Computed values

When the elementary step Nb(CH3)3Cl2* + SiCl3* → Nb(CH3)3Cl* + SiCl4* on Si-terminated NbSi2(10-12) is calculated with r2SCAN+rVV10//rev-vdW-DF2 (remark: the same calculation in rev-vdW-DF2 missed its lab check; the surface itself rearranges; only an estimate, as no saddle converged), the ΔE‡ from the separately adsorbed reactants is 1.35 eV. We ran r2SCAN+rVV10//rev-vdW-DF2 on the surface reaction Ir(CH2CHCH2)(CO)3(ads) + O(ads) → Ir(CH2CHCH)(CO)3(ads) + OH(ads) on Ir(111) (remark: the same calculation in rev-vdW-DF2 missed its lab check; a bond is so stretched that an adsorbate may be little more than its pieces; a ligand is bound by another atom than usual) and found that its ΔE‡ from the separately adsorbed reactants is 1.43 eV.